Simulation summary

| Crystal | Space group | Case | Theory | Remark | Result |
|---|---|---|---|---|---|
| RhSb₃S₈ | R3̄m | - | rev-vdW-DF2 | - | atomic volume 21.9 A^3/atom |
| Hg₂Zn₅Se₂Te₅ | P1 | V_Se× defect (next to 1 Hg and 3 Zn), calculated in a cell of 28 atoms | DFT (r2SCAN) | doubtful: a label or description may not fit the structure that was computed | mean outward displacement of first-shell atoms from the defect site -0.227 Å |
| MgPtPdAu | Pmmm | Pb_Mg defect, substituted fraction x = 1/8 | HISS | - | near-Fermi-level density of states (DOS, window half-width ≈ 0.4 eV) 0.284 states/eV per atom |
| Sc4VRu5 | P4/mmm | neutral Sc-on-Ru antisite (site 2 of 3), 40-atom cell | DFT (r2SCAN) | - | max. displacement of host atoms 0.117 Å |
| chalcostibite copper antimony disulfide | - | In_Cu defect, substituted fraction x = 1/8 | DFT-PBEsol | - | ΔE_sub 0.97 eV |
| Cs2K2HgAs2 | R-3m | - | DFT (r2SCAN) | - | cell length a 5.902 Å; length of lattice vector c 30.13 Å |
| (110)-oriented Ba₅Sr₄Mg surface | P4/mmm | d_slab = 9.2 Å | HISS | - | work function 2.46 eV |
| ruthenium(IV) oxide | P4₂/mnm | P_Ru defect, dopant: P, 12.5% | DFT-PBEsol | - | near-Fermi-level density of states (DOS, window half-width ≈ 0.4 eV) 0.635 states/eV per atom |
| FePd₆Zn₅ | C2/m | V_Zn× defect (next to 8 Pd and 4 Zn), calculated in a cell of 24 atoms | DFT (r2SCAN) | - | near-Fermi-level density of states (DOS, window half-width ≈ 0.4 eV) 0.335 states/eV per atom; spin polarization near the Fermi level -32.34 %; total spin magnetic moment of the cell 7.543 Bohr magnetons; largest local magnetic moment (spin contribution) 3.436 Bohr magnetons |
| (100)-oriented Ba₂HgAsSb surface | P2₁/m | d_slab = 15.3 Å | hybrid DFT (HSE06) | - | calculated smallest valence-to-conduction band gap at the same k-point 0.834 eV |
| Ta₅Pd | P1̄ | - | HSE12s | - | near-Fermi-level density of states (DOS, window half-width ≈ 0.4 eV) 0.597 states/eV per atom |
| ordered Zr₀.₈₇₅Ti₀.₁₂₅N | P4/mmm | V_N× defect (site 4 of 4), 32-atom cell, μi = μi(pure element) | hybrid DFT (HSE06) | doubtful: it includes the strain energy of another functional's geometry | E_f 3.47 eV |
| (110)-oriented SrScCuSSe₂ surface | Cmcm | d_slab = 3.7 Å | hybrid DFT (HSE06) | - | calculated E_gap 1.99 eV |
| ScHfPt₄Si₂ | Amm2 | - | WC | - | near-Fermi-level density of states (DOS, window half-width ≈ 0.4 eV) 0.344 states/eV per atom |
| GaAl₆Sb₇ | R3m | V_Al× defect (site 5 of 6), calculated in a cell of 42 atoms | DFT-PBEsol | doubtful | total spin magnetic moment of the cell 1 Bohr magnetons |
| CsSr₂O₆I | R3 | - | DFT-PBEsol | doubtful: two programs disagree under PBEsol | E_form -1.82 eV per atom |
| (112̄0)-oriented KMg₂Cd₂As₃ surface | R3̄m | d_slab = 11.0 Å | hybrid DFT (HSE06) | - | surface energy σ 0.48 J/m² |
| MoCrC₂ | P3̄m1 | V_C× defect (site 1 of 2), calculated in a cell of 32 atoms | DFT (r2SCAN) | - | mean outward displacement of first-shell atoms from the defect site 0.071 Å; max. displacement of host atoms 0.167 Å |
| Pd₃In | Pm3̄m | - | rev-vdW-DF2 | - | near-Fermi-level density of states (DOS, window half-width ≈ 0.4 eV) 0.745 states/eV per atom |
| Ti₅Ru₇ | P3̄m1 | - | DFT (LDA) | - | calculated E_gap 0.00 eV |
| (110)-oriented LaCoPdSb₂ surface | P4/nmm | d_slab = 6.8 Å | DFT-PBEsol | - | work function 4.05 eV |
| Ga₂AlAsSe₃ | Cm | Hg_Al defect, substituted fraction x = 1/6 | DFT-PBEsol | - | ΔE_sub 1.66 eV |
| La₂Ni₂Ga | C2/c | In_Ga defect, substituted fraction x = 1/6 | DFT (r2SCAN) | - | cell length a 9.623 Å; b lattice parameter 5.575 Å; length of lattice vector c 8.030 Å; mean dopant-site bond length (CN = 4) 2.783 Å; per-atom volume change ΔV/V0 1.643 % |
| (112̄0)-oriented ordered Al₀.₅Ga₀.₅N surface | P3m1 | d_slab = 6.3 Å | rSCAN | - | calculated smallest valence-to-conduction band gap at the same k-point 2.629 eV |